First-principles data

compound; system; functional; shortest bond length from Bi to ammonia [Å]; longest bond length from Bi to ammonia [Å]; length of the Bi–O(H) bond [Å]; r_min(Bi–O_water) [Å]; greatest bismuth–oxygen bond length to an aqua ligand [Å]
[Bi(NH3)2(OH)(H2O)3]²⁺(aq); roughly octahedral, singlet; B3LYP-D4/C-PCM with no outer waters; 2.377; 2.406; 2.150; 2.641; 2.763